Simulation summary

Compound & Space group & measured & Method & Result \\
\hline
BS$_2$W$_2$ & P6$_3$/mmc, #194 & - & DFT (r2SCAN) & theoretical density 9.24 g/cm3; atomization energy per atom 6.09 eV atom⁻¹; electronic DOS g(E$_F$) 0.525 per eV per atom \\
In$_3$Pt$_2$ & P6$_3$/mmc, #194 & - & DFT (r2SCAN) & theoretical density 11.37 g/cm3; energy above the convex hull of competing phases 66 meV per atom; atomization energy per atom 4.26 eV atom⁻¹; electronic DOS g(E$_F$) 0.48 per eV per atom \\
AlCuSSe & Pmc2$_1$, #26 & - & r2SCAN+rVV10 & theoretical density 4.24 g/cm3; energy above the convex hull of competing phases 10 meV per atom; atomization energy per atom 4.26 eV atom⁻¹ \\
B2 ScRu & Pm-3m & density 7.4 g/cm³ (B2) & DFT (r2SCAN) & theoretical density 7.44 g/cm3; energy above the convex hull of competing phases -34 meV per atom; atomization energy per atom 5.71 eV atom⁻¹; electronic DOS g(E$_F$) 0.77 per eV per atom \\
PuNi3-type Ir$_3$Y & - & - & DFT (r2SCAN) & theoretical density 15.75 g/cm3; energy above the convex hull of competing phases 12 meV per atom; atomization energy per atom 7.02 eV atom⁻¹; electronic DOS g(E$_F$) 0.91 per eV per atom \\
CdAl$_2$S$_4$ (cadmium thioaluminate) & P2$_1$, #4 & CdAl2S4 (thiogallate, I-4): density 3.06 g/cm³ & DFT (r2SCAN) & theoretical density 3.06 g/cm3; energy above the convex hull of competing phases 51 meV per atom; atomization energy per atom 3.98 eV atom⁻¹ \\
brucite (magnesium hydroxide) & - & density 2.4 g/cm³ (293 K), cohesive energy 2005.9 kJ/mol (298 K) & r2SCAN+rVV10 & theoretical density 2.47 g/cm3; energy above the convex hull of competing phases -21 meV per atom; atomization energy per atom 4.35 eV atom⁻¹ \\
IrMoSi & Pnma, #62 & - & DFT (r2SCAN) & theoretical density 12.35 g/cm3; energy above the convex hull of competing phases -35 meV per atom; atomization energy per atom 6.37 eV atom⁻¹; electronic DOS g(E$_F$) 0.27 per eV per atom \\
MAX-phase GaNTi$_2$ & - & density 5.75 g/cm³ (hexagonal, calculated from lattice parameters) & DFT (r2SCAN) & theoretical density 5.78 g/cm3; energy above the convex hull of competing phases -41 meV per atom; atomization energy per atom 5.57 eV atom⁻¹; electronic DOS g(E$_F$) 0.41 per eV per atom \\
Cu$_4$LaSc & P6/mmm, #191 & - & DFT (r2SCAN) & theoretical density 6.74 g/cm3; energy above the convex hull of competing phases 9 meV per atom; atomization energy per atom 4.13 eV atom⁻¹; electronic DOS g(E$_F$) 0.61 per eV per atom \\
B$_2$CaOs$_2$ & Fddd, #70 & - & DFT (r2SCAN) & theoretical density 9.99 g/cm3; energy above the convex hull of competing phases 50 meV per atom; atomization energy per atom 6.40 eV atom⁻¹; electronic DOS g(E$_F$) 0.52 per eV per atom \\
NpAuPb & F-43m & - & DFT (r2SCAN) & theoretical density 12.84 g/cm3; energy above the convex hull of competing phases -79 meV per atom; atomization energy per atom 4.07 eV atom⁻¹; electronic DOS g(E$_F$) 0.06 per eV per atom \\